DFT results

formula, symmetry, theory, cell volume per atom [Å3/atom]
AcRhO3 (actinium rhodium oxide), No. 62, r2SCAN, 13.1
Nb15Mn16Be, Fm-3m, r2SCAN, 14.0